AM05 run on CoPd2 (Immm) finished: density of states within about 0.2 eV of the Fermi energy = 1.035 states/eV per atom, Fermi-surface average of vF = 3.020 10⁵ m/s, spin polarization P close to the Fermi level = -74.18 %, largest atomic spin magnetic moment = 2.037 Bohr magnetons
DFT-PBEsol run on MgPtPdAl(110) (F-43m), 13.1 Å film finished: calculated Eg = 0.00 eV
SCAN run on MgAgInSe3 (Cm) finished: CBM effective mass = 0.12 m_e
DFT-PBEsol run on AgP2VS6, free-standing 2D crystal (remark: not the ground state) finished: a-axis lattice constant = 5.725 Å, b-axis length = 10.64 Å, geometric thickness (center to center of the outermost atoms) = 3.674 Å
PET-OMat-S (machine-learned potential) run on In3Al2P5 (Cm), neutral Al vacancy (site 1 of 2), 30-atom cell, from the pure elements finished: E_f = 3.60 eV
r2SCAN+D3(BJ) run on Sc4GeO8(110) (C2/m), 8.9 Å film finished: CBM depth below vacuum = 1.58 eV
r2SCAN+D3(BJ)-ATM run on rutile VO2(110) (P4_2/mnm), 12.8 Å film finished: magnetic moment per atom = 0.33 μB per atom
DFT-PBEsol run on Ca2Pd2Au3(001) (C2/m), 19.2 Å film finished: work function = 4.41 eV